Compound  Space group  Functional  Result  observed
YI3  R-3  r²SCAN+rVV10  mass density 4.59 g cm⁻³; ΔE vs. competing phases -215 meV/atom; atomization energy per atom 3.78 eV per atom  density 4.62 g/cm³ (trigonal), cohesive energy 3.46 eV per atom (heats of formation)
Cl14In4Li4Mg3  Cmmm, orthorhombic  r²SCAN+rVV10  mass density 3.03 g cm⁻³; ΔE vs. competing phases 40 meV/atom; atomization energy per atom 3.40 eV per atom  -
Hg2Te4Ti  I-4, tetragonal  r²SCAN+rVV10  mass density 6.83 g cm⁻³; ΔE vs. competing phases 143 meV/atom; atomization energy per atom 2.65 eV per atom  -
F6Hg3Sn  C2/m, monoclinic  DFT-r2SCAN  mass density 7.78 g cm⁻³; ΔE vs. competing phases -22 meV/atom; atomization energy per atom 2.93 eV per atom  -
Li2PtSe2  Immm, orthorhombic  r²SCAN+rVV10  mass density 5.85 g cm⁻³; atomization energy per atom 3.80 eV per atom  -
AlGaO4Sr  P1, triclinic  DFT-r2SCAN  mass density 4.18 g cm⁻³; atomization energy per atom 5.68 eV per atom  -
BeN6  P4_2/m, tetragonal  r²SCAN+rVV10  mass density 1.70 g cm⁻³; ΔE vs. competing phases 472 meV/atom; atomization energy per atom 4.53 eV per atom  -
Cl4ORbTa  P4, tetragonal  DFT-PBEsol  mass density 3.80 g cm⁻³  -
trirutile MgO6Ta2  -  DFT-r2SCAN  mass density 7.81 g cm⁻³; ΔE vs. competing phases 6 meV/atom; atomization energy per atom 6.99 eV per atom  -
LaThC2  R-3m  DFT-r2SCAN  mass density 8.44 g cm⁻³; ΔE vs. competing phases 226 meV/atom; atomization energy per atom 6.40 eV per atom; total DOS at the Fermi energy 0.87 per eV per atom  -
ordered Te2I0.5Br0.5  C2/m, monoclinic  rev-vdW-DF2  mass density 5.70 g cm⁻³; ΔE vs. competing phases -3 meV/atom  -
LuSi  Cmcm, orthorhombic  DFT-r2SCAN  mass density 8.50 g cm⁻³; ΔE vs. competing phases -80 meV/atom; atomization energy per atom 5.35 eV per atom; total DOS at the Fermi energy 0.42 per eV per atom  density 8.461 g/cm³ (X-ray)